Computed values

amorphous SiO2 slab bearing 4.1 OH per square nanometer of surface, band of the skeletal bend at N bonded to two C and Hf (mixed with the skeletal bend at Hf bonded to N and four O; one mode per cell) at the reacting site after the step O-H* + (O)2Hf(NEtMe)2* → (O)3Hf(NEtMe)* + HNEtMe (earlier: Hf(NEtMe)4 binds at O-H and loses NEtMe as HNEtMe, then the grafted group loses NEtMe as HNEtMe to another O-H), cell area 1.5 nm² by GGA-PBEsol (remark: not checked against measurements; one small patch, and a learned potential made the glass; the product may have lower forms; rough, from few k-points) => integrated IR absorption intensity per cell, summed over both in-plane polarisations 12 km/mol
clean Si(111)-2×2 with adatoms, band of the umbrella of GeH3 bonded to Si (2 modes per cell) at the reacting site after the step Ge2H6(g) → GeH3* + GeH3* (at an adatom and the nearest rest atom (bare Si and bare Si)), 1.5 nm² cell by rev-vdW-DF2 (remark: not checked against measurements; the product may have lower forms) => IR intensity per cell with the field normal to the surface 200 km/mol